the reaction BHOC(CF3)(CHC(CF3)(O))* → BOC(CF3)(CHC(CF3)(O))* + H* on Ir(100) | RPBE//rev-vdW-DF2 (remark: the saddle is mainly another motion than the bond's breaking) | activation barrier from the adsorbed reactant 0.22 eV
the reaction Rh(CH2CHCHCH2)(Cp)* → Rh(CH2CHCHCH)(Cp)* + H* on Rh(111) | optB88-vdW//rev-vdW-DF2 (remark: the same calculation in rev-vdW-DF2 missed its lab check; an adsorbate's ring lies on the surface, and has nearly left its metal; DFT didn't follow the whole path) | activation barrier from the adsorbed reactant 0.76 eV